Calculated properties

## orthorhombic Pt₅PdGe₂Si (Amm2)
PBEsol results
bulk modulus: 218 GPa

## Ta2Nb3W (R-3m)
PBEsol results
bulk modulus: 211 GPa